Simulation summary

PBEsol gives CuAgBr2 (11-20) (R3m, rhombohedral) (film 6.1 angstroms in thickness) a surface energy of 0.02 J/m2.

r²SCAN predicts that VTaC2 (R-3m, rhombohedral) has a lattice constant a of 3.067 Å and a lattice constant c of 14.84 Å.

PBEsol gives cobaltous fluoride (001) (P4_2/mnm, tetragonal) (film 8.0 angstroms in thickness) a net magnetic moment of 1.00 μB/atom.

LDA gives substitutional fluorine on the oxygen site (FO) in zirconium(IV) oxide (Ccce, orthorhombic) (-3.6% biaxial strain in the (110) plane, 1/16 doping) (remark: doubtful) a net spin moment of the cell of 0.000 μB and a largest spin moment on one atom of 0.000 μB.

PBE gives Al3InGa4As8 (P3m1, trigonal) a mean electron effective mass of 0.04 m_e.

PBEsol gives HfMoN2 (P-6m2, hexagonal) (remark: without LO-TO splitting) a highest zone-center phonon frequency of 552 cm-1.

r²SCAN predicts that substitutional sulfur on the iodine site (SI) in a sheet of zinc(II) iodide (substitution level 1/24) has an ionization energy of 6.30 eV.

WC gives a (010) film of ZrSi (about 8 Å thick, with Sn for the outermost Si) a calculated band gap of 0.00 eV.

PBEsol gives TeSe (C2) a formation energy of -0.02 eV/atom.

SevenNet-l3i5 (machine-learned potential) gives Cd3SSeTe (Imm2, orthorhombic) a volume of 30.6 Å³/atom.

RPBE gives InAlO3 (R3c, rhombohedral) (remark: doubtful: it includes the strain energy of another functional's geometry) a formation energy of -2.01 eV/atom.

SCAN gives the neutral oxygen vacancy (VO) (next to 3 Mg and 1 Ti) in inverse spinel dimagnesium titanate (Imma, orthorhombic) (relative to the pure elements, supercell of 28 atoms) (remark: doubtful: it includes the strain energy of another functional's geometry) a formation energy of 6.70 eV.